DFT results

r2SCAN gives TlAgF2 (Pmmn) a magnetic moment per atom of 0.0 μ_B/atom. r2SCAN+rVV10 gives Pb<sub>2</sub>(CO<sub>3</sub>)(SeO<sub>3</sub>) (R3, no. 146) a magnetic moment per atom of 0.0 μ_B/atom. r2SCAN predicts that KHF2 (Pnnm) has a magnetic moment per atom of 0.0 μ_B/atom. optB86b-vdW gives Ca<sub>2</sub>BrF<sub>2</sub> (R-3m, no. 166) a magnetic moment per atom of 0.0 μ_B/atom. r2SCAN+rVV10 gives YRu intermetallic (Pm-3m, no. 221) a magnetic moment per atom of 0.0 μ_B/atom. r2SCAN predicts that In<sub>2</sub>TeSe (R-3m, no. 166) has a magnetic moment per atom of 0.0 μ_B/atom. r2SCAN+rVV10 predicts that PoSe<sub>2</sub> (Pnnm, no. 58) has a magnetic moment per atom of 0.0 μ_B/atom. r2SCAN predicts that BaTc2P2 (I4/mmm) (remark: the magnetic order is undecided) has a magnetic moment per atom of 0.1 μ_B/atom. r2SCAN predicts that lithium beryllium iodide (Li<sub>3</sub>Be<sub>2</sub>I<sub>7</sub>) (C2/m, no. 12) has a magnetic moment per atom of 0.0 μ_B/atom. r2SCAN+rVV10 gives praseodymium platinum telluride (Pr<sub>2</sub>Pt<sub>2</sub>Te) (R-3m, no. 166) (remark: 4f moments left out) a magnetic moment per atom of 0.0 μ_B/atom. r2SCAN predicts that PdO2 (P42/mnm) has a magnetic moment per atom of 0.0 μ_B/atom. r2SCAN predicts that LiZn<sub>2</sub>Al intermetallic (P-6m2, no. 187) has a magnetic moment per atom of 0.0 μ_B/atom. r2SCAN+rVV10 gives titanium indium nitride (TiIn<sub>12</sub>N<sub>2</sub>) (P-3m1, no. 164) a magnetic moment per atom of 0.0 μ_B/atom. PBE predicts that thallium antimony sulfide (C2/c, no. 15) has a magnetic moment per atom of 0.0 μ_B/atom. r2SCAN gives Li<sub>2</sub>CdSiO<sub>4</sub> (Pnma, no. 62) a magnetic moment per atom of 0.0 μ_B/atom. r2SCAN predicts that Cs2SnI6 (Fm-3m) has a magnetic moment per atom of 0.0 μ_B/atom. r2SCAN+rVV10 gives BaMgSn intermetallic (P4/nmm, no. 129) a magnetic moment per atom of 0.0 μ_B/atom. r2SCAN+rVV10 predicts that BaAuGe (P63/mmc) (remark: the magnetic order is undecided) has a magnetic moment per atom of 0.0 μ_B/atom. PBEsol predicts that K3AuC14 (P2) has a magnetic moment per atom of 0.0 μ_B/atom. r2SCAN gives Zr5Ir3P (P63/mcm) a magnetic moment per atom of 0.0 μ_B/atom. r2SCAN+rVV10 predicts that CsTiOF<sub>3</sub> (Pmmm, no. 47) has a magnetic moment per atom of 0.0 μ_B/atom. r2SCAN+rVV10 gives KNbB<sub>2</sub>O<sub>6</sub> (Cm, no. 8) a magnetic moment per atom of 0.0 μ_B/atom. vdW-DF3-opt2 gives RuAsP (Pmn2<sub>1</sub>, no. 31) a magnetic moment per atom of 0.0 μ_B/atom. r2SCAN predicts that pyrochlore-type scandium disilicate has a magnetic moment per atom of 0.0 μ_B/atom.